Q: What does HSE06 on r2SCAN geometries give for an O atom (bonded to 3 In; 3.22 Å from the defect) at an O vacancy (charge +2; the missing O was bonded to 3 In; nearest metals In at 2.2 Å, In at 2.6 Å, In at 2.7 Å, In at 3.4 Å and In at 3.7 Å) in amorphous In2O3 (remark: such values missed their lab check; a learned potential made the glass; includes a lasting rearrangement of the glass)?
A: The C_Q (e²qQ/h) of ¹⁷O is 5.49 MHz.